Calculations on the (100) surface of YbNi2P2 (space group I4/mmm) (11.5 Å film) with r2SCAN+rVV10 yield a surface energy of 1.83 J/m².